With r2SCAN ΔSCF, we obtain for the N_O–Sn_Hf center in monoclinic HfO₂ (charge +1, on the O site with 3 Hf at 2.04 to 2.14 Å, atom: Hf with 6 O at 2.04 to 2.26 Å and 1 N at 2.20 Å, 2.2 Å from the defect) (remark: such values missed their lab check, which had only other elements; the frozen core may make Hf's shifts 10 to 20% too large) a Hf 4f XPS chemical shift relative to the defect-free host of 0.09 eV, an initial-state contribution to the Hf 4f core-level shift relative to the perfect crystal of 0.19 eV and a screening contribution to the Hf 4f binding-energy shift with respect to the pristine crystal of -0.10 eV.